DFT results

At the DFT-LDA level, the (110) B2 NiAl surface (Pm-3m, No. 221) (slab thickness = 10.1 Å) shows a DOS within ~0.2 eV of E_F of 0.473 states/eV per atom.